| Crystal | Space group | Case | Functional | Remark | A_iso(¹⁷⁷Hf) [MHz] | Axial part (A∥ − A_iso)/2 of the ¹⁷⁷Hf hyperfine tensor [MHz] |
|---|---|---|---|---|---|---|
| monoclinic HfO2 | P21/c | Mg on Hf's site next to S on O's site, charge -1, spin 1/2, on the O site with 3 Hf at a mean 2.08 Å, about C1 symmetry, nucleus: Hf with 6 O at 2.04 to 2.23 Å and 1 S at 2.75 Å, 2.75 Å from the atom with the most spin | HSE06 | this charge is never the stable one; the isotropic part lacks core polarization | 29.9 | 5.80 |
| HfZrO4 | Pc | C on O's site next to Sr on Hf's site, polar orthorhombic phase, Hf and Zr in alternate (001) planes, charge -1, spin 1/2, on the O site with 2 Hf and 1 Zr at a mean 2.11 Å, about C1 symmetry, nucleus: Hf with 7 O at 1.99 to 2.60 Å and 1 C at 2.17 Å, 2.17 Å from the atom with the most spin | PBEsol on HSE06 geometries | the isotropic part lacks core polarization | 9.76 | 3.48 |